Simulation summary

Calculations on an In atom (bonded to 6 O; 3.73 Å from the defect) at an O vacancy (charge +2; the missing O was bonded to 1 In and 2 Zn; nearest metals In at 2.2 Å, Zn at 2.3 Å, Zn at 2.5 Å, In at 3.2 Å and In at 3.7 Å) in amorphous InZnO_x (In/Zn = 5/1) with r2SCAN (remark: not checked against measurements; a learned potential made the glass; without the cell's charged background, about 0.2 eV higher per unit of positive charge; with the core hole its sign may differ) yield an initial-state indium 1s core-electron binding energy minus its mean value in the film without defects of 0.20 eV and an initial-state contribution to the In 1s binding energy shift, referenced to the same atom with no defect present of 0.11 eV.

With optB86b-vdW on r2SCAN geometries, we obtain for vacancy-mediated migration of Be in hexagonal NbN (niobium mononitride) in P-6m2, hexagonal (substitutional on the Nb site, paired with V_Nb) (remark: the same calculation in r2SCAN missed its lab check) an E<sub>a</sub> for diffusion at constant c<sub>v</sub> of 1.55 eV.